{"formula": "intermetallic CaAg4Au4", "sg": "#139", "xc": "r2SCAN", "occupation n_4d per Ag atom": 9.9, "DOS-weighted average of E − E_F over occupied Ag 4d states [eV]": -4.80, "occupation n_5d per Au atom": 9.8, "DOS-weighted average of E − E_F over occupied Au 5d states [eV]": -4.43}
{"formula": "molybdenum iridium silicide (MoIrSi)", "sg": "#62", "xc": "r2SCAN", "occupation n_4d per Mo atom": 5.3, "DOS-weighted average of E − E_F over occupied Mo 4d states [eV]": -2.75, "occupation n_5d per Ir atom": 8.0, "DOS-weighted average of E − E_F over occupied Ir 5d states [eV]": -4.03, "occupation n_3p per Si atom": 2.8, "DOS-weighted average of E − E_F over occupied Si 3p states [eV]": -4.88}